Simulation summary

DFT (r2SCAN) gives SrY3HfN5 (space group P21/m) an enthalpy of formation of -1.8 eV per atom.